First-principles data

* W2N3 [P63/mmc], sheet, 2 layers: HSE12s E_vac − EF 7.61 eV